First-principles data

1. amorphous Er₀.₆Ga₀.₄O₁.₅/gallium nitride heterojunction: r²SCAN with hybrid band edges (remark: a learned potential made the glass; 4f levels left out) hole injection barrier 1.208 eV
2. I-42d CuInSe2(110) on P-4m2 AlInAs2(100) [zincblende (110)]: r²SCAN+rVV10 with dielectric-dependent hybrid r²SCAN band edges (remark: not checked against measurements) band offset VBM(CuInSe₂) − VBM(AlInAs₂) -0.05 eV, band offset CBM(CuInSe₂) − CBM(AlInAs₂) -0.86 eV
3. crystalline ZrAlC2 on amorphous HfSiO4: r²SCAN with HSE06 band edges (remark: a learned potential made the glass; doubtful) hole Schottky barrier 4.823 eV
4. hafnium disulfide monolayer/zirconium nitride (100): r²SCAN+rVV10 rigid work of separation 1.774 J m⁻², equilibrium interlayer distance deq 2.683 Å, WF of the contact 2.151 eV, ΔE_vac on adding the sheet 2.831 eV
5. platinum(001) coating on barium fluoride (110): r²SCAN+rVV10 with HSE06 band edges electron Schottky barrier 4.91 eV
6. NbIr on Si(111): r²SCAN with HSE06 band edges (remark: this method failed its lab check) electron Schottky barrier 0.55 eV, hole Schottky barrier 0.57 eV
7. Au(111) on AlN(11−20) (wurtzite structure): r²SCAN+rVV10 (remark: this method failed its lab check) W_sep 1.44 J m⁻², interfacial work of adhesion (bounded above by 2γ of the metal) 1.44 J m⁻², wetting angle θ 80 °
8. amorphous SiO2/largely crystalline HfO2 with an oxide layer of 75% Th and 25% Al: r²SCAN with HSE06's opening (remark: a learned potential made the glass) calculated electronic band gap of the slab model 5.119 eV
9. ruthenium diantimonide (110)/CdZnTe₂(100) [zincblende (110)] heterostructure: r²SCAN+rVV10 with HSE06 band edges band offset VBM(RuSb₂) − VBM(CdZnTe₂) 0.00 eV, band offset CBM(RuSb₂) − CBM(CdZnTe₂) -1.01 eV
10. Zr₂Ni(101) contact to copper zinc germanium selenide (101): r²SCAN+rVV10 with HSE06 band edges (remark: this method failed a lab check: a barrier's change between two metals on one substrate) electron Schottky barrier -0.07 eV, hole Schottky barrier 0.87 eV
11. silver(110) with a tetragonal hafnium oxide (100) (distorted by relaxation) overlayer: r²SCAN+rVV10 (remark: an idealized interface; this method failed its lab check) clamped-ion inverse interface capacitance 2.7 m²/F, clamped-ion EOT penalty 0.9 Å
12. amorphous Hf₀.₈Sc₀.₂O₁.₉/gallium nitride heterojunction: DFT-r2SCAN (remark: a learned potential made the glass) volumetric mass density of the gate dielectric 7.743 g/cm³, high-frequency dielectric constant of the insulator 3.948
13. calcium metaniobate (100) with a tetrapalladium sulfide (100) overlayer: r²SCAN+rVV10 shortest distance across the interface 2.15 Å, potential step due to the interface dipole 2.93 eV
14. In₀.₅₆₂₅Al₀.₄₃₇₅As₀.₅₆₂₅Sb₀.₄₃₇₅/InAs₀.₅P₀.₂₅Sb₀.₂₅ interface grown on GaSb(001): HSE06+SOC band offset CBM(InAs₀.₅P₀.₂₅Sb₀.₂₅) − CBM(In₀.₅₆₂₅Al₀.₄₃₇₅As₀.₅₆₂₅Sb₀.₄₃₇₅) -0.600 eV, band offset VBM(In₀.₅₆₂₅Al₀.₄₃₇₅As₀.₅₆₂₅Sb₀.₄₃₇₅) − VBM(InAs₀.₅P₀.₂₅Sb₀.₂₅) -0.074 eV, calculated bandgap of In₀.₅₆₂₅Al₀.₄₃₇₅As₀.₅₆₂₅Sb₀.₄₃₇₅ 0.896 eV, calculated bandgap of InAs₀.₅P₀.₂₅Sb₀.₂₅ 0.222 eV
15. amorphous MgO₀.₈₆N₀.₁/silicon heterojunction: dielectric-dependent PBE0 (remark: a learned potential made the glass; this method failed its lab check) calculated band-gap energy of the gate insulator 4.185 eV
16. C_As at the Ag(110)/GaAs(110) interface, 2.2×10¹⁴ cm⁻²: DFT-HSE06 (remark: a lone dopant may differ; an idealized interface; the same calculation in r2SCAN failed its lab check on Si and Ge) ΦBn 1.05 eV, p-type Schottky barrier height 0.30 eV
17. amorphous alumina/crystalline Rh₃Ta interface, with 7 interfacial O atoms per nm²: r²SCAN with HSE06 band edges (remark: a learned potential made the glass; doubtful) hole Schottky barrier 2.617 eV
18. Pt(111) on LaInO3(010) (orthorhombic perovskite structure): r²SCAN+rVV10 interlayer distance at the interface 2.01 Å
19. sodium oxide (111)/aluminum phosphide (111)A heterostructure: r²SCAN+rVV10 with HSE06 band edges band offset VBM(Na₂O) − VBM(AlP) -2.84 eV, band offset CBM(Na₂O) − CBM(AlP) -1.51 eV
20. nitinol/gallium phosphide (110) metal-semiconductor junction: DFT-r2SCAN interfacial energy γ -0.07 J m⁻²
21. silver antimonate/Ca₀.₅Pb₀.₅Sn₀.₅Ti₀.₅O₃ interface grown on BiAl₀.₇₅Sc₀.₂₅O₃(001): a dielectric-dependent hybrid+SOC band offset VBM(AgSbO₃) − VBM(Ca₀.₅Pb₀.₅Sn₀.₅Ti₀.₅O₃) -0.616 eV, calculated bandgap of AgSbO₃ 1.137 eV, calculated bandgap of Ca₀.₅Pb₀.₅Sn₀.₅Ti₀.₅O₃ 3.402 eV
22. niobium digermanide/c-BN(110) metal-semiconductor junction: r²SCAN with HSE06 band edges (remark: this method failed its lab check) electron Schottky barrier 2.47 eV, hole Schottky barrier 3.31 eV
23. Cl_i at the ScSi(010)/Si(001) interface, 1.69×10¹⁴ cm⁻²: DFT-HSE06 (remark: another sort of site lies lower; a lone dopant may differ; an idealized interface; the same calculation in r2SCAN failed its lab check) E_rel of an interstitial in bulk Si vs. the main interface site 1.79 eV, energy of an interstitial at the interface relative to the main interface site 0.00 eV, ΔE (interstitial in ScSi interior minus main interface site) 0.09 eV
24. ruthenium diboride/diamond(100) metal-semiconductor junction: r²SCAN with HSE06 band edges (remark: this method failed its lab check) electron Schottky barrier 4.59 eV, hole Schottky barrier 0.70 eV